Computed values

Crystal & System & Functional & Remark & Filled Kohn-Sham level of H relative to the conduction band minimum (charge -1) [eV] \\
\hline
interstitial H in amorphous In-Ga-Zn-O with an In:Ga:Zn atomic ratio of 1:1:2 & site-averaged (8 sites) with 1 In + 1 Zn in the surrounding shell & HSE06 & a learned potential made the glass; probably too shallow; leaves out levels buried in the valence band & -1.97 \\
H at an interstitial site in low-density amorphous InGaZnO$_{4}$, ρ = 5.24 g cm⁻³ & mean of 4 sites, each with 2 In nearest neighbours & HSE06 & a learned potential made the glass; probably too shallow; leaves out levels buried in the valence band & -1.92 \\